crystal	theory	energy relative to the initial configuration [eV]
Si: silicon with 2 Si added, in charge state +2, structure 4d6a33	PBEsol	-0.98